{"formula": "monoclinic ScBiSe3", "sg": "P2_1/m", "case": "(010) surface plane, 3.9 Å film", "xc": "r2SCAN meta-GGA", "conduction band minimum below the vacuum level [eV]": 3.82}
{"formula": "tetragonal MgCd4S3Te2", "sg": "I-4m2", "case": "(100) surface plane, 8.6 Å film", "xc": "r2SCAN meta-GGA", "conduction band minimum below the vacuum level [eV]": 3.97}
{"formula": "monoclinic Ga3Al2As3Sb2", "sg": "Cm", "case": "(010) surface plane, 8.3 Å film", "xc": "DFT (PBEsol)", "conduction band minimum below the vacuum level [eV]": 4.15}
{"formula": "Bi2S3", "sg": "R-3c", "case": "(0001) surface, 6.2 Å film", "xc": "DFT-LDA", "conduction band minimum below the vacuum level [eV]": 4.01}
{"formula": "trigonal RbPbTlBr6", "sg": "P312", "case": "(11-20) surface plane, 7.5 Å film", "xc": "HSE06 hybrid DFT", "conduction band minimum below the vacuum level [eV]": 4.48}
{"formula": "CsCaSbCl6", "sg": "P312", "case": "(11-20) surface, 10.5 Å film", "xc": "HSE06 hybrid DFT", "conduction band minimum below the vacuum level [eV]": 3.17}
{"formula": "Te2As2Se", "case": "nanosheet", "xc": "WC", "conduction band minimum below the vacuum level [eV]": 4.11}
{"formula": "monoclinic Cd2Zn3Se2Te3", "sg": "Cm", "case": "(010) surface plane, 4.3 Å film", "xc": "r2SCAN meta-GGA", "conduction band minimum below the vacuum level [eV]": 3.17}
{"formula": "monoclinic ordered Ga0.5Al0.5P", "sg": "C2/m", "case": "(100) surface plane, 6.4 Å film", "xc": "DFT (PBEsol)", "conduction band minimum below the vacuum level [eV]": 3.32}
{"formula": "tetragonal ordered PbS0.8Se0.2", "sg": "I4/m", "case": "(100) surface plane, 9.4 Å film", "xc": "HSE12", "conduction band minimum below the vacuum level [eV]": 3.08}
{"formula": "trigonal RbGaSbH", "sg": "P3m1", "case": "(11-20) surface plane, 8.7 Å film", "xc": "r2SCAN meta-GGA", "conduction band minimum below the vacuum level [eV]": 2.54}
{"formula": "orthorhombic In5N2PAs2", "sg": "Imm2", "case": "(100) surface plane, 7.8 Å film", "xc": "HSE06 hybrid DFT", "conduction band minimum below the vacuum level [eV]": 4.17}
{"formula": "monoclinic Cs2Cd2OSe2", "sg": "C2/m", "case": "(010) surface plane, 10.8 Å film", "xc": "DFT-LDA", "conduction band minimum below the vacuum level [eV]": 3.19}
{"formula": "Sc2Ag2SnS6", "sg": "C2/m", "case": "(010) surface, 5.6 Å film", "xc": "DFT (PBEsol)", "conduction band minimum below the vacuum level [eV]": 4.07}
{"formula": "monoclinic Hg3ZrSe2Br6", "sg": "P2_1/c", "case": "(001) surface plane, 20.3 Å film", "xc": "DFT (PBEsol)", "conduction band minimum below the vacuum level [eV]": 4.57}
{"formula": "rhombohedral MgLa2MnO6", "sg": "R-3", "case": "(11-20) surface plane, 5.5 Å film", "xc": "HISS", "conduction band minimum below the vacuum level [eV]": 3.92}
{"formula": "monoclinic Zn2SiF8", "sg": "C2/m", "case": "(100) surface plane, 8.7 Å film", "xc": "r2SCAN+D3(BJ)", "conduction band minimum below the vacuum level [eV]": 3.68}
{"formula": "tetragonal BeCdSe2", "sg": "I-42d", "case": "(110) surface plane, 6.0 Å film", "xc": "HLE16", "conduction band minimum below the vacuum level [eV]": 4.28}
{"formula": "trigonal LaCoPoO6", "sg": "P312", "case": "(11-20) surface plane, 10.4 Å film", "xc": "vdW-DF2", "conduction band minimum below the vacuum level [eV]": 5.64}
{"formula": "orthorhombic Ga3N2P", "sg": "Cmc2_1", "case": "(110) surface plane, 10.2 Å film", "xc": "DFT-LDA", "conduction band minimum below the vacuum level [eV]": 4.35}
{"formula": "orthorhombic AgAlO2", "sg": "Pna2_1", "case": "(100) surface plane, 10.7 Å film", "xc": "r2SCAN meta-GGA", "conduction band minimum below the vacuum level [eV]": 4.51}
{"formula": "CrPO5", "case": "N_P defect in a sheet, 1 in 4", "xc": "HSE06 hybrid DFT", "conduction band minimum below the vacuum level [eV]": 5.29}
{"formula": "Rb2PoBr6", "sg": "Fm-3m", "case": "(111) surface, 12.5 Å film", "xc": "r2SCAN meta-GGA", "conduction band minimum below the vacuum level [eV]": 3.79}
{"formula": "hexagonal Ca2NCl", "sg": "P6_3/mmc", "case": "(11-20) surface plane, 5.4 Å film", "xc": "HISS", "conduction band minimum below the vacuum level [eV]": 1.78}
{"formula": "RbK3Na2As2", "sg": "P3m1", "case": "(11-20) surface, 13.3 Å film", "xc": "r2SCAN meta-GGA", "conduction band minimum below the vacuum level [eV]": 2.45}
{"formula": "trigonal GaAl3AsSb3", "sg": "P3m1", "case": "(11-20) surface plane, 6.4 Å film", "xc": "sX-LDA", "conduction band minimum below the vacuum level [eV]": 4.62}
{"formula": "monoclinic CaSe2O5", "sg": "C2/c", "case": "(001) surface plane, 8.0 Å film", "xc": "HSE06 hybrid DFT", "conduction band minimum below the vacuum level [eV]": 2.05}
{"formula": "rhombohedral ordered Hg0.75Zn0.25Te", "sg": "R3m", "case": "(11-20) surface plane, 4.5 Å film", "xc": "HSE06 hybrid DFT", "conduction band minimum below the vacuum level [eV]": 3.38}
{"formula": "rhombohedral MgLa2SnO6", "sg": "R-3", "case": "(11-20) surface plane, 5.7 Å film", "xc": "DFT (PBEsol)", "conduction band minimum below the vacuum level [eV]": 3.12}
{"formula": "SnBr2", "sg": "P-3m1", "case": "sheet, 4 layers", "xc": "HSE06 hybrid DFT", "conduction band minimum below the vacuum level [eV]": 4.08}
{"formula": "monoclinic La3NPBi", "sg": "P2_1/m", "case": "(010) surface plane, 8.6 Å film", "xc": "DFT (PBEsol)", "conduction band minimum below the vacuum level [eV]": 2.46}
{"formula": "monoclinic In2HfCl2Br4", "sg": "C2/m", "case": "(110) surface plane, 11.7 Å film", "xc": "HLE17", "conduction band minimum below the vacuum level [eV]": 5.10}